{"formula": "monoclinic K2Cd3Te4", "sg": "C2/c, No. 15", "xc": "r2SCAN+rVV10", "bulk modulus [GPa]": 21}
{"formula": "hexagonal LiSrAs", "sg": "P6_3/mmc, No. 194", "xc": "r2SCAN+rVV10", "bulk modulus [GPa]": 44}